First-principles data

Fe2 P1 Sb1 Se6, two-dimensional crystal, in-plane εxx = εyy = +6% by r2SCAN+rVV10 (remark: doubtful) -> ionization potential (IP) 4.88 eV
Bi1 Sb1 Se1 Te2, two-dimensional crystal by HSE06@PBE -> ionization potential (IP) 5.30 eV
calcium mercury chloride CaHgCl₄, two-dimensional crystal by PW91 -> ionization potential (IP) 7.79 eV
As2 Ge1 S1 Te3, two-dimensional crystal by DFT (LDA) (remark: doubtful) -> ionization potential (IP) 5.07 eV
PbO (lead(II) oxide), two-dimensional crystal, in-plane uniaxial ε = +1.2%, ⊥ shortest lattice translation by DFT (r2SCAN) -> ionization potential (IP) 4.99 eV
tungsten molybdenum telluride WMoTe₄, two-dimensional crystal, in-plane εxx = εyy = +2.4% by HSE06@PBE -> ionization potential (IP) 4.98 eV
Cd1 Mo1 O6 Se1, two-dimensional crystal by PBE0@PBE -> ionization potential (IP) 10.04 eV
InTe (indium monotelluride), two-dimensional crystal, lattice parameters set to InSe values by RPBE -> ionization potential (IP) 4.94 eV
vanadium chromium chloride VCrCl₆, two-dimensional crystal, uniaxially strained in-plane by +1%, normal to a shortest lattice vector, remaining dimensions unchanged by hybrid DFT (HSE06) (remark: doubtful: a control may not isolate what it is meant to, or may not be quite as described) -> ionization potential (IP) 7.86 eV
Bi1 Sb1 Se2 Te1, two-dimensional crystal by DFT (LDA) -> ionization potential (IP) 5.76 eV
Sb₂S₃ (antimony trisulfide), two-dimensional crystal by DFT (PBE) -> ionization potential (IP) 5.66 eV
WMoSe4, sheet, +1.6% biaxial strain in its plane by optB86b-vdW -> ionization potential (IP) 5.49 eV